We ran evGW0@r2SCAN on Ag2HgSiS4 (space group No. 31) (under biaxial strain of -4.5% in the (001) plane) and found that its theoretical VBM–CBM gap is 1.59 eV.
When K2VBr6 (space group No. 225) (spin polarisation off) is calculated with optB88-vdW, the DOS within ~0.4 eV of EF is 0.815 states/eV per atom.
We ran DFT-PBEsol on CaFeSn (space group No. 129) and found that its net magnetization is 0.79 μB/atom.
When Hf2Ga3 (space group No. 63) (ε = +1.5% along [010], all other strain components zero) is calculated with DFT-PBEsol (remark: doubtful), the strain energy is 2.675 meV per atom.
When KCu4As3 (space group No. 123) is calculated with DFT-r2SCAN, the theoretical density is 5.701 g/cc, the ⟨dNN⟩ is 2.529 Å, the cell parameter a is 4.009 Å, the c lattice constant is 9.388 Å and the mean Cu-site bond distance (CN = 4) is 2.429 Å.
We ran DFT-PBEsol on cesium selenite (Cs2SeO3) (space group No. 150) and found that its theoretical direct gap Eg,dir is 4.260 eV.
We ran DFT-r2SCAN on BaAl2Ga2O7 (space group No. 176) (at 4.5 gigapascals) and found that its stiffness matrix element C13 is 101.0 GPa, its stiffness matrix element C33 is 345.7 GPa, its stiffness matrix element C44 is 80.05 GPa, its Poisson's ratio from the Hill-averaged bulk and shear moduli is 0.299, its longitudinal sound speed in the polycrystalline material is 7.503 km/s and its transverse acoustic velocity vT in polycrystalline form is 4.019 km/s.
When discandium carbide (Sc2C) (space group No. 164) is calculated with r2SCAN+rVV10, the DOS within ~0.2 eV of EF is 0.759 states/eV per atom and the mean Fermi velocity ⟨vF⟩ is 2.205 10⁵ m/s.
We ran M08-SO on Rb2LiRhF6 (space group Fm-3m) and found that its theoretical VBM–CBM gap is 8.63 eV.
When ordered Mg0.25Cd0.25Hg0.5Se (space group No. 160) (R3m-type order, 40% pairs of dissimilar atoms) is calculated with DFT-r2SCAN, the ΔE relative to the R3m ordered structure (20% unlike pairs) is 0.821 meV per atom.
We ran DFT-PBEsol on Hg6S4SeTe (space group P3m1) (-3% uniaxial strain along [11-20], other dimensions held) and found that its strain energy is 5.776 meV per atom and its uniaxial stress (tension positive) is -2.256 GPa.
We ran PBEsol+DMFT on TiRuSi (space group No. 189) and found that its theoretical VBM–CBM gap is 0.00 eV.
When Mn3Ag5 (space group No. 10) is calculated with MACE-MPA-0 (machine-learned potential), the compression modulus is 88 GPa.
We ran MACE-MPA-0 (machine-learned potential) on Sr3Sc2TiO9 (space group No. 164) (remark: without LO-TO splitting) and found that its highest optical phonon frequency at Γ is 686 cm-1.
When CuNbS3 (space group No. 148) is calculated with evGW0@r2SCAN, the strong-absorption edge at α = 10 × 10⁴ cm⁻¹ is 0.830 eV, the reflectance at 589 nm is 49.95 %, the n at 589 nm is 2.899, the k at 589 nm is 2.823, the n at 193 nm is 1.775 and the k at 193 nm is 1.572.
When Mo3AsP2 (space group R32) (R32 order with 67% unlike pairs) is calculated with PET-MAD-S 1.6 (machine-learned potential), the V/N is 15.0 A^3/atom.